LAK run on FeSi2 in Cmce finished: net magnetization = 0.00 μ_B/atom
B3LYP run on hexagonal Sc5Sn3 in P6_3/mcm finished: net magnetization = 0.00 μ_B/atom